Simulation summary

Within DFT (PBEsol), Pd2AuIn2 [P3m1] is found to have a density of states within about 0.2 eV of the Fermi energy of 0.391 states/eV per atom, a polycrystalline shear modulus in the Voigt-Reuss-Hill approximation of 27.23 GPa, a VRH Young's modulus of 76.11 GPa, an elastic stiffness constant C11 of 168.5 GPa, an elastic stiffness constant C12 of 111.6 GPa and an elastic stiffness constant C13 of 77.20 GPa.

Y2Se3 [C2/c] (at the lattice parameters of Sc2Se3) was studied in GW (G0W0 from r²SCAN), where its theoretical direct band gap equals 1.776 eV.

Within DFT (r2SCAN), GaAlB3N5 [R3m] (-0.75% isotropic strain within the (0001) plane) is found to have an εzz (z normal to the (0001) plane) of 0.196 %.

Within DFT (PBEsol), Cs2TeO4 [I4/mmm] (at the lattice parameters of Rb2TeO4) is found to have a theoretical direct band gap of 1.917 eV.

Within DFT (PBEsol), RePt3 [I4/mmm] is found to have a density of states within about 0.2 eV of the Fermi energy of 0.653 states/eV per atom, a Fermi velocity averaged over the Fermi surface of 5.215 10⁵ m/s, a polycrystalline shear modulus in the Voigt-Reuss-Hill approximation of 156.2 GPa, a VRH Young's modulus of 404.6 GPa, an elastic stiffness constant C11 of 478.5 GPa and an elastic stiffness constant C12 of 259.1 GPa.

RhCuTe4 [P2/m] was studied in DFT (r2SCAN), where its density of states within about 0.2 eV of the Fermi energy equals 0.300 states/eV per atom.

Ag2CdSnTe4 [I-42m] was studied in DFT (r2SCAN), where its lowest zone-centre optic mode frequency (negative when imaginary) equals 27.79 cm⁻¹, its average lattice thermal conductivity at 300 K equals 1.529 W/(m·K), its κL perpendicular to c at 300 K equals 1.565 W/(m·K), its κL along the c axis at 300 K equals 1.455 W/(m·K) and its lattice thermal conductivity (κxx + κyy + κzz)/3 at 300 K with one isotope per element equals 1.535 W/(m·K).

LuCuGe [P63mc] was studied in DFT (r2SCAN), where its E_form equals -0.7 eV per atom.

GaAl2As2Sb [Imm2] (+1.2% isotropic strain within the (010) plane) was studied in BEEF-vdW, where its strain energy equals 2.807 meV atom⁻¹ and its half-trace of the in-plane stress tensor (compression negative) equals 1.462 GPa.

Within DFT (PBEsol), Ag2Sc2S3Se [C2] is found to have a hole effective mass mh* harmonically averaged over directions of 1.139 mₑ, a polycrystalline shear modulus in the Voigt-Reuss-Hill approximation of 8.13 GPa, a VRH Young's modulus of 23.36 GPa, a Voigt-Reuss-Hill Poisson ratio ν_VRH of 0.437 and a speed of sound (longitudinal, polycrystalline) of 4.167 km/s.

HfNbMo3 [R3m] was studied in hybrid DFT (HSE06) (remark: without LO-TO splitting), where its maximum zone-center phonon frequency (no LO-TO splitting) equals 238 cm⁻¹.

Within DFT (PBEsol), Sr2As2O2S3 [C2/m] (remark: without LO-TO splitting) is found to have a maximum zone-center phonon frequency (no LO-TO splitting) of 699 cm⁻¹.

Within r²SCAN+D3(BJ)-ATM, HfSe2IBr [C2] is found to have a hole effective mass mh* harmonically averaged over directions of 1.847 mₑ and a mixing energy relative to HfSe2I2 and HfSe2Br2 in the C2/m structure of 9.502 meV atom⁻¹.

Within SevenNet-l3i5+D3(BJ) (machine-learned potential), Zn2TiSnO6 [R3] (remark: without LO-TO splitting) is found to have a maximum zone-center phonon frequency (no LO-TO splitting) of 703 cm⁻¹.

Within DFT (r2SCAN), CrTiSi3C5 [P3m1] (remark: without LO-TO splitting) is found to have a maximum zone-center phonon frequency (no LO-TO splitting) of 830 cm⁻¹.

Within evGW0@PBEsol, Sr4Zr3PbO12 [Im-3m] (at the lattice parameters of Ba4Zr3PbO12) is found to have a theoretical direct band gap of 3.706 eV.